Crystal, Symmetry, Case, Method, Remark, Result
Rb2CdO2, "I4/mmm, tetragonal", -, PBEsol, -, lowest optical phonon at the zone centre (negative if imaginary) 59.10 cm⁻¹; mean electronic relative permittivity 3.263; mean lattice thermal conductivity at 300 K 1.977 W/(m K); lattice thermal conductivity across the c axis at 300 K 1.552 W/(m K); lattice thermal conductivity along the c axis at 300 K 2.828 W/(m K); mean lattice thermal conductivity at 300 K with a single isotope of each element 1.990 W/(m K)
Y2RhSi2, "P4/mbm, tetragonal", -, PET-OMAD-S (machine-learned potential), -, lowest optical phonon at the zone centre (negative if imaginary) 46.88 cm⁻¹
Cr3Si-type Mo3Sn, -, ε_biax = +0.8% in the (110) plane, PET-MAD-S 1.6 (machine-learned potential), -, lowest optical phonon at the zone centre (negative if imaginary) 102.4 cm⁻¹
AgCuMn2O4, "P-6m2, hexagonal", -, PET-OMat-S (machine-learned potential), not the ground state, lowest optical phonon at the zone centre (negative if imaginary) -325.9 cm⁻¹
SnPbSi2CGe3, "Cm, monoclinic", -, PBEsol, -, lowest optical phonon at the zone centre (negative if imaginary) 22.81 cm⁻¹
B3PAsSb, "Cm, monoclinic", -, PET-OMAD-S (machine-learned potential), -, lowest optical phonon at the zone centre (negative if imaginary) 138.0 cm⁻¹; mean lattice thermal conductivity at 300 K 137.9 W/(m K); mean lattice thermal conductivity at 300 K with a single isotope of each element 154.1 W/(m K)
CdZn4SeTe4, R3m, "+2.4% biaxial strain in the (10-10) plane, other dimensions held", PET-MAD-S 1.6 (machine-learned potential), -, lowest optical phonon at the zone centre (negative if imaginary) 27.67 cm⁻¹
Sc2S, P-3m1, +3.6% uniaxial strain along [1-100], PET-MAD-S 1.6 (machine-learned potential), -, lowest optical phonon at the zone centre (negative if imaginary) 177.8 cm⁻¹
Mg4STe3, "Cm, monoclinic", ε_biax = -1% in the (001) plane, PBEsol, -, lowest optical phonon at the zone centre (negative if imaginary) 37.32 cm⁻¹; mean electronic relative permittivity 5.404; long-wavelength refractive index (mean over directions) 2.325
Ba2ScBiO6, "R-3, rhombohedral", ε_biax = +1% in the (0001) plane, HSE06, -, lowest optical phonon at the zone centre (negative if imaginary) 36.14 cm⁻¹
SnZr3, "I4/mmm, tetragonal", -, HISS, -, lowest optical phonon at the zone centre (negative if imaginary) 127.5 cm⁻¹
Ga3AlSb4, "Pm, monoclinic", -, PBEsol, -, lowest optical phonon at the zone centre (negative if imaginary) 37.44 cm⁻¹
Zn4TaNbN6, C2, -, PBEsol, -, lowest optical phonon at the zone centre (negative if imaginary) 78.06 cm⁻¹; mean electronic relative permittivity 7.866; long-wavelength refractive index (mean over directions) 2.805
B2 RhAl, Pm-3m, -1% biaxial strain in the (111) plane, LDA, -, lowest optical phonon at the zone centre (negative if imaginary) 285.4 cm⁻¹
MnSi2, P6222, -, PBEsol, -, lowest optical phonon at the zone centre (negative if imaginary) 105.1 cm⁻¹
CdSiF6, R-3, -1% biaxial strain in the (10-10) plane, PBEsol, -, lowest optical phonon at the zone centre (negative if imaginary) 110.4 cm⁻¹
Y2TeH4, "R-3m, rhombohedral", -, MACE-MPA-0 (machine-learned potential), -, lowest optical phonon at the zone centre (negative if imaginary) 97.65 cm⁻¹
LaPdGe2Si, "I4mm, tetragonal", ε_biax = -2% in the (100) plane, HSE06, -, lowest optical phonon at the zone centre (negative if imaginary) 98.02 cm⁻¹
CaAsN, "P2_1/m, monoclinic", -, r²SCAN, -, lowest optical phonon at the zone centre (negative if imaginary) 86.53 cm⁻¹
As2Se3, C2/m, -0.5% uniaxial strain along [010], r2SCAN+D3(BJ), -, lowest optical phonon at the zone centre (negative if imaginary) 44.74 cm⁻¹
Ac2O3, P-3m1, at 8 GPa, HSE06, -, lowest optical phonon at the zone centre (negative if imaginary) 88.51 cm⁻¹
HfPtPdAu, I-4m2, -, PET-OMAD-S (machine-learned potential), -, lowest optical phonon at the zone centre (negative if imaginary) 104.9 cm⁻¹
BaCu4P2, "R-3m, rhombohedral", -, r²SCAN, -, lowest optical phonon at the zone centre (negative if imaginary) 65.54 cm⁻¹
SrAuZn2Sn, "I4mm, tetragonal", -, r²SCAN, -, lowest optical phonon at the zone centre (negative if imaginary) 41.72 cm⁻¹
CaPdAs2O6, "R3, rhombohedral", -, PBEsol, doubtful: the cell may not be fully relaxed, lowest optical phonon at the zone centre (negative if imaginary) -27.15 cm⁻¹; mean electronic relative permittivity 5.200
KF2, "R-3m, rhombohedral", -, PBEsol, -, lowest optical phonon at the zone centre (negative if imaginary) 57.77 cm⁻¹; mean electronic relative permittivity 2.560
calcium metavanadate, "C2/m, monoclinic", -, PBEsol, doubtful, lowest optical phonon at the zone centre (negative if imaginary) 105.8 cm⁻¹
CsNiH, "Cmcm, orthorhombic", using the FrNiH cell parameters, PBEsol, -, lowest optical phonon at the zone centre (negative if imaginary) 40.78 cm⁻¹
Cu3BiS2Te2, "Cmm2, orthorhombic", -, r²SCAN, -, lowest optical phonon at the zone centre (negative if imaginary) -49.15 cm⁻¹
thallium hexafluoroarsenate, "R-3, rhombohedral", ε_biax = +1.5% in the (11-20) plane, r²SCAN, -, lowest optical phonon at the zone centre (negative if imaginary) 40.85 cm⁻¹; mean electronic relative permittivity 2.338; long-wavelength refractive index (mean over directions) 1.529
Ge2SnS3Se3, "P3m1, trigonal", -, r2SCAN+D3(BJ), -, lowest optical phonon at the zone centre (negative if imaginary) 20.87 cm⁻¹
Ba4Se2BrCl3, Cm, on the lattice of Sr4Se2BrCl3, PBEsol, -, lowest optical phonon at the zone centre (negative if imaginary) 32.51 cm⁻¹; mean electronic relative permittivity 4.272; long-wavelength refractive index (mean over directions) 2.067